Computed values

DFT (r2SCAN) run on CuBC₄N₄ (No. 215), zinc at the nitrogen position, on 1 of 16 sublattice sites finished: net spin magnetisation per cell = 1 μ_B, highest spin moment of any atom = 0.751 μ_B
DFT (r2SCAN) run on Mg₂ZnSSe₂ (No. 36), arsenic at the selenium position, on 1 of 16 sublattice sites finished: net spin magnetisation per cell = 1 μ_B, highest spin moment of any atom = 0.362 μ_B
mTASK run on BaNiO₃ (No. 186), ruthenium at the nickel position, on 1 of 6 sublattice sites finished: net spin magnetisation per cell = 2 μ_B, highest spin moment of any atom = 1.727 μ_B
AM05 run on B1 PbTe, niobium at the lead position, on 1 of 16 sublattice sites (remark: doubtful: the moment doesn't fit the electron count, so bands are partly filled on this k-mesh) finished: net spin magnetisation per cell = 2.65 μ_B, highest spin moment of any atom = 1.781 μ_B
DFT-PBEsol run on ordered Cd₀.₇₅Zn₀.₂₅O (No. 31), gold at the zinc position, on 1 of 4 sublattice sites finished: net spin magnetisation per cell = 0.926 μ_B, highest spin moment of any atom = 0.225 μ_B
PBEsol+SOC run on Ba3W2O9 (R-3c), Cs substituting for Ba, 1 in 6 finished: net spin magnetisation per cell = 0.999 μ_B, highest spin moment of any atom = 0.528 μ_B, largest magnitude of the atomic orbital moment μL = 0.011 μ_B
PBEsol+SOC run on rhombohedral BiAlO3 (R3c), V substituting for Al, 25% V finished: net spin magnetisation per cell = 1.978 μ_B, highest spin moment of any atom = 1.743 μ_B, largest magnitude of the atomic orbital moment μL = 0.008 μ_B
DFT (r2SCAN) run on Sc₄Cu₄PO₇ (No. 187), middle pair finished: net spin magnetisation per cell = 2 μ_B, highest spin moment of any atom = 0.278 μ_B
BLYP run on Cs₄RhO₄ (No. 12), phosphorus at the oxygen position, on 1 of 16 sublattice sites finished: net spin magnetisation per cell = 9.002 μ_B, highest spin moment of any atom = 1.528 μ_B
DFT (r2SCAN) run on CaLu₂O₄ (No. 227), neutral vacant lutetium site, 28 atoms per supercell finished: net spin magnetisation per cell = 3 μ_B, highest spin moment of any atom = 0.449 μ_B
GAM run on SrAlSiN₃ (No. 4), neutral silicon on the aluminum site, 48 atoms per supercell (remark: doubtful: the moment doesn't fit the electron count, so bands are partly filled on this k-mesh) finished: net spin magnetisation per cell = 0.805 μ_B, highest spin moment of any atom = 0.046 μ_B
r2SCAN+D3(BJ)-ATM run on K₂PtTe₂ (No. 12), antimony at the tellurium position, on 1 of 14 sublattice sites finished: net spin magnetisation per cell = 1 μ_B, highest spin moment of any atom = 0.241 μ_B
TASK run on In₂GaAl₄P₇ (No. 8), neutral vacant indium site (site 1 of 2), 28 atoms per supercell (remark: doubtful: the moment doesn't fit the electron count, so bands are partly filled on this k-mesh) finished: net spin magnetisation per cell = 2.185 μ_B, highest spin moment of any atom = 0.345 μ_B
DFT (LDA) run on InNH5OF4 (P-1), neutral H vacancy (site 3 of 5), 24-atom cell finished: net spin magnetisation per cell = 1 μ_B, highest spin moment of any atom = 0.648 μ_B
MS-B86bl run on BaMgF4 (Cmcm), Au substituting for Mg, 1 in 4 finished: net spin magnetisation per cell = 1 μ_B, highest spin moment of any atom = 0.610 μ_B
DFT (r2SCAN) run on KC₂N₂I (No. 12), neutral vacant nitrogen site, 24 atoms per supercell finished: net spin magnetisation per cell = 1 μ_B, highest spin moment of any atom = 0.606 μ_B
r2SCAN+D3(BJ) run on YLuO₃ (No. 148), titanium at the yttrium position, on 1 of 6 sublattice sites finished: net spin magnetisation per cell = 1 μ_B, highest spin moment of any atom = 0.734 μ_B
DFT (LDA) run on In5Ga3As8 (Pm), neutral As vacancy (site 5 of 8), 32-atom cell (remark: doubtful) finished: net spin magnetisation per cell = 0.000 μ_B, highest spin moment of any atom = 0.000 μ_B
r2SCAN+D4 run on InGa7TeSe7 (P3m1), Sb substituting for Se (site 3 of 7), 1 in 21 (remark: doubtful: the moment doesn't fit the electron count, so bands are partly filled on this k-mesh) finished: net spin magnetisation per cell = 0.562 μ_B, highest spin moment of any atom = 0.108 μ_B
DFT (LDA) run on ordered Hf₀.₈Zr₀.₂S₀.₄Se₁.₆ (No. 156), tantalum at the hafnium position (site 4 of 4), on 1 of 12 sublattice sites (remark: doubtful) finished: net spin magnetisation per cell = 0.012 μ_B, highest spin moment of any atom = 0.004 μ_B
rVV10 run on ordered In₀.₈₇₅Ga₀.₁₂₅Se₀.₅S₀.₅ (No. 1), bromine at the selenium position (site 1 of 4), on 1 of 8 sublattice sites (remark: doubtful: the moment doesn't fit the electron count, so bands are partly filled on this k-mesh) finished: net spin magnetisation per cell = 0.556 μ_B, highest spin moment of any atom = 0.066 μ_B
vdW-DF-C09 run on RbLiCrO4 (P31c), Cl substituting for O (5-fold site), 1 in 24 finished: net spin magnetisation per cell = 1 μ_B, highest spin moment of any atom = 0.805 μ_B
DFT (r2SCAN) run on Ag₃CuCo₂Sn₂ (No. 166), neutral copper on the cobalt site, 32 atoms per supercell (remark: doubtful) finished: net spin magnetisation per cell = 10.97 μ_B, highest spin moment of any atom = 1.665 μ_B
hybrid DFT (HSE06) run on Mg2Cd2S3Te (P3m1), Sb substituting for Te, 1 in 4 (remark: doubtful) finished: net spin magnetisation per cell = 0.000 μ_B, highest spin moment of any atom = 0.000 μ_B
DFT (r2SCAN) run on Mg2Zr3O8 (C2/m), V substituting for Zr (site 2 of 2), 1 in 6 finished: net spin magnetisation per cell = 1 μ_B, highest spin moment of any atom = 0.839 μ_B
SCAN+rVV10 run on SiO₂ (No. 182), zinc at the silicon position, on 1 of 12 sublattice sites finished: net spin magnetisation per cell = 2 μ_B, highest spin moment of any atom = 0.440 μ_B
mTASK run on Ba₂OsHO₆ (No. 8), neutral vacant oxygen site (site 1 of 5), 30 atoms per supercell (remark: not the ground state) finished: net spin magnetisation per cell = 3.001 μ_B, highest spin moment of any atom = 0.692 μ_B
WC run on Na₂SrPbCl₆ (No. 146), neutral vacant sodium site (site 1 of 2), 40 atoms per supercell (remark: doubtful: the moment doesn't fit the electron count, so bands are partly filled on this k-mesh) finished: net spin magnetisation per cell = 0.897 μ_B, highest spin moment of any atom = 0.040 μ_B
DFT (LDA) run on CsAgSiAs₂ (No. 12), neutral vacant silver site, 30 atoms per supercell (remark: doubtful) finished: net spin magnetisation per cell = 0.002 μ_B, highest spin moment of any atom = 0.000 μ_B
AM05 run on InN (No. 216), gold at the indium position, on 1 of 27 sublattice sites finished: net spin magnetisation per cell = 2 μ_B, highest spin moment of any atom = 0.494 μ_B
N12 run on Ba₃InSe₄Cl (No. 140), neutral vacant barium site (14-fold site), 36 atoms per supercell (remark: doubtful: the moment doesn't fit the electron count, so bands are partly filled on this k-mesh) finished: net spin magnetisation per cell = 1.728 μ_B, highest spin moment of any atom = 0.083 μ_B
MS0 run on ZnS (No. 156), hafnium at the zinc position (site 2 of 8), on 1 of 24 sublattice sites (remark: doubtful: the moment doesn't fit the electron count, so bands are partly filled on this k-mesh) finished: net spin magnetisation per cell = 1.875 μ_B, highest spin moment of any atom = 0.989 μ_B